| crystal | space group | case | method | surface formation energy [J m-2] |
|---|---|---|---|---|
| TiTaRe2 | Fm-3m | (221) surface | DFT (r2SCAN) | 3.52 |